First-principles data

r2SCAN shifted to the HSE06 gap with spin–orbit coupling gives Tl2BaI4 (Cmmm) a calculated onset energy in excess of the band gap E_g of 0.28 eV, a direct optical absorption onset E_onset at 10 μm⁻¹ of 3.17 eV, a 589 nm absorption coefficient due to k-conserving transitions of 0.00 per μm and a theoretical maximum power conversion efficiency of a 0.5 μm thick solar cell from direct absorption of 11.8 %.

r2SCAN shifted to the HSE06 gap gives Mg3IrO6 (R-3) a calculated onset energy in excess of the band gap E_g of 0.15 eV, a direct optical absorption onset E_onset at 10 μm⁻¹ of 2.25 eV, a 589 nm absorption coefficient due to k-conserving transitions of 1.5 per μm and a theoretical maximum power conversion efficiency of a 0.5 μm thick solar cell from direct absorption of 19.8 %.

r2SCAN+rVV10 shifted to the HSE06 gap gives Ra2AmS6 (P4_2/nmc) a calculated onset energy in excess of the band gap E_g of 0.14 eV, a direct optical absorption onset E_onset at 10 μm⁻¹ of 1.16 eV, a 589 nm absorption coefficient due to k-conserving transitions of 5.2 per μm and a theoretical maximum power conversion efficiency of a 0.5 μm thick solar cell from direct absorption of 25.9 %.

r2SCAN+rVV10 shifted to the HSE06 gap predicts that Rb3PaU3Te8 (R-3m) has a calculated onset energy in excess of the band gap E_g of 0.06 eV, a direct optical absorption onset E_onset at 10 μm⁻¹ of 1.45 eV, a 589 nm absorption coefficient due to k-conserving transitions of 9.3 per μm and a theoretical maximum power conversion efficiency of a 0.5 μm thick solar cell from direct absorption of 30.5 %.

r2SCAN+rVV10 shifted to the HSE06 gap predicts that FrEuBi (P4/nmm) has a calculated onset energy in excess of the band gap E_g of 0.25 eV, a direct optical absorption onset E_onset at 10 μm⁻¹ of 1.66 eV, a 589 nm absorption coefficient due to k-conserving transitions of 7.3 per μm and a theoretical maximum power conversion efficiency of a 0.5 μm thick solar cell from direct absorption of 25.3 %.

r2SCAN+rVV10 shifted to the HSE06 gap predicts that Rb3Tb2TmTe6 (C2/m) (remark: 4f levels left out) has a calculated onset energy in excess of the band gap E_g of 0.96 eV, a direct optical absorption onset E_onset at 10 μm⁻¹ of 2.97 eV, a 589 nm absorption coefficient due to k-conserving transitions of 0.00 per μm and a theoretical maximum power conversion efficiency of a 0.5 μm thick solar cell from direct absorption of 3.6 %.

r2SCAN+rVV10 shifted to the HSE06 gap predicts that HgBeTe2 (Cm) has a calculated onset energy in excess of the band gap E_g of 0.21 eV, a direct optical absorption onset E_onset at 10 μm⁻¹ of 2.36 eV, a 589 nm absorption coefficient due to k-conserving transitions of 5.3 per μm and a theoretical maximum power conversion efficiency of a 0.5 μm thick solar cell from direct absorption of 26.0 %.

r2SCAN+rVV10 shifted to the HSE06 gap predicts that Na3MnNp2Se6 (C2/m) has a calculated onset energy in excess of the band gap E_g of 0.09 eV, a direct optical absorption onset E_onset at 10 μm⁻¹ of 1.60 eV, a 589 nm absorption coefficient due to k-conserving transitions of 3.2 per μm and a theoretical maximum power conversion efficiency of a 0.5 μm thick solar cell from direct absorption of 28.9 %.

r2SCAN shifted to the HSE06 gap gives CsLi6IrO6 (R-3m) a calculated onset energy in excess of the band gap E_g of 0.00 eV and a direct optical absorption onset E_onset at 10 μm⁻¹ of 1.68 eV.

r2SCAN+rVV10 shifted to the HSE06 gap predicts that wurtz-stannite AgCd2GaSe4 (Pmn21) has a calculated onset energy in excess of the band gap E_g of 0.10 eV, a direct optical absorption onset E_onset at 10 μm⁻¹ of 3.06 eV, a 589 nm absorption coefficient due to k-conserving transitions of 5.1 per μm and a theoretical maximum power conversion efficiency of a 0.5 μm thick solar cell from direct absorption of 28.4 %.

r2SCAN+rVV10 shifted to the HSE06 gap gives MnC6H2O4N2·2H2O (P-1) a calculated onset energy in excess of the band gap E_g of 0.09 eV, a direct optical absorption onset E_onset at 10 μm⁻¹ of 5.17 eV, a 589 nm absorption coefficient due to k-conserving transitions of 0.00 per μm and a theoretical maximum power conversion efficiency of a 0.5 μm thick solar cell from direct absorption of 10.0 %.

r2SCAN+rVV10 shifted to the HSE06 gap gives Gd2TeSe2 (Immm) a calculated onset energy in excess of the band gap E_g of 0.35 eV, a direct optical absorption onset E_onset at 10 μm⁻¹ of 2.71 eV, a 589 nm absorption coefficient due to k-conserving transitions of 0.00 per μm and a theoretical maximum power conversion efficiency of a 0.5 μm thick solar cell from direct absorption of 11.2 %.

r2SCAN+rVV10 shifted to the HSE06 gap gives NaLi2CeBi2 (P-3m1) a calculated onset energy in excess of the band gap E_g of 0.42 eV, a direct optical absorption onset E_onset at 10 μm⁻¹ of 1.23 eV, a 589 nm absorption coefficient due to k-conserving transitions of 51 per μm and a theoretical maximum power conversion efficiency of a 0.5 μm thick solar cell from direct absorption of 12.4 %.

r2SCAN+rVV10 shifted to the HSE06 gap gives CsKRhCl6 (P312) a calculated onset energy in excess of the band gap E_g of 0.05 eV, a direct optical absorption onset E_onset at 10 μm⁻¹ of 2.27 eV, a 589 nm absorption coefficient due to k-conserving transitions of 0.82 per μm and a theoretical maximum power conversion efficiency of a 0.5 μm thick solar cell from direct absorption of 21.0 %.

r2SCAN shifted to the HSE06 gap predicts that La3CrS6 (Pnnm) has a calculated onset energy in excess of the band gap E_g of 0.72 eV, a direct optical absorption onset E_onset at 10 μm⁻¹ of 2.53 eV, a 589 nm absorption coefficient due to k-conserving transitions of 4.5 per μm and a theoretical maximum power conversion efficiency of a 0.5 μm thick solar cell from direct absorption of 14.1 %.

r2SCAN shifted to the HSE06 gap predicts that K2ScPuO4 (P2/m) has a calculated onset energy in excess of the band gap E_g of 0.03 eV, a direct optical absorption onset E_onset at 10 μm⁻¹ of 3.03 eV, a 589 nm absorption coefficient due to k-conserving transitions of 0.00 per μm and a theoretical maximum power conversion efficiency of a 0.5 μm thick solar cell from direct absorption of 14.3 %.

r2SCAN+U shifted to the HSE06 gap gives VOF (Ama2) a calculated onset energy in excess of the band gap E_g of 0.00 eV, a direct optical absorption onset E_onset at 10 μm⁻¹ of 2.41 eV, a 589 nm absorption coefficient due to k-conserving transitions of 0.00 per μm and a theoretical maximum power conversion efficiency of a 0.5 μm thick solar cell from direct absorption of 19.5 %.

r2SCAN+rVV10 shifted to the HSE06 gap gives CaY2Se4 (P2/m) a calculated onset energy in excess of the band gap E_g of 1.10 eV, a direct optical absorption onset E_onset at 10 μm⁻¹ of 3.28 eV, a 589 nm absorption coefficient due to k-conserving transitions of 0.024 per μm and a theoretical maximum power conversion efficiency of a 0.5 μm thick solar cell from direct absorption of 3.7 %.

r2SCAN+rVV10 shifted to the HSE06 gap predicts that CsNa5Sb2 (Immm) has a calculated onset energy in excess of the band gap E_g of 0.13 eV, a direct optical absorption onset E_onset at 10 μm⁻¹ of 1.86 eV, a 589 nm absorption coefficient due to k-conserving transitions of 16 per μm and a theoretical maximum power conversion efficiency of a 0.5 μm thick solar cell from direct absorption of 19.2 %.

r2SCAN shifted to the HSE06 gap with spin–orbit coupling predicts that YBiSe3 (P2_1/m) has a calculated onset energy in excess of the band gap E_g of 0.19 eV, a direct optical absorption onset E_onset at 10 μm⁻¹ of 1.73 eV, a 589 nm absorption coefficient due to k-conserving transitions of 14 per μm and a theoretical maximum power conversion efficiency of a 0.5 μm thick solar cell from direct absorption of 26.5 %.

r2SCAN+rVV10 shifted to the HSE06 gap predicts that Cs2TcOBr5 (I4mm) has a calculated onset energy in excess of the band gap E_g of 0.58 eV, a direct optical absorption onset E_onset at 10 μm⁻¹ of 2.91 eV, a 589 nm absorption coefficient due to k-conserving transitions of 0.00 per μm and a theoretical maximum power conversion efficiency of a 0.5 μm thick solar cell from direct absorption of 11.1 %.

r2SCAN shifted to the HSE06 gap gives K6LiFe24S26Cl (Pmm2) a calculated onset energy in excess of the band gap E_g of 0.00 eV, a direct optical absorption onset E_onset at 10 μm⁻¹ of 2.27 eV, a 589 nm absorption coefficient due to k-conserving transitions of 5.5 per μm and a theoretical maximum power conversion efficiency of a 0.5 μm thick solar cell from direct absorption of 30.3 %.

r2SCAN+rVV10 shifted to the HSE06 gap gives ReSe2Cl12 (Fdd2) a calculated onset energy in excess of the band gap E_g of 0.05 eV, a direct optical absorption onset E_onset at 10 μm⁻¹ of 3.19 eV, a 589 nm absorption coefficient due to k-conserving transitions of 0.00 per μm and a theoretical maximum power conversion efficiency of a 0.5 μm thick solar cell from direct absorption of 8.6 %.

r2SCAN+U shifted to the HSE06 gap gives TlMn2SnO6 (P1) a calculated onset energy in excess of the band gap E_g of 0.69 eV, a direct optical absorption onset E_onset at 10 μm⁻¹ of 2.11 eV, a 589 nm absorption coefficient due to k-conserving transitions of 9.9 per μm and a theoretical maximum power conversion efficiency of a 0.5 μm thick solar cell from direct absorption of 17.4 %.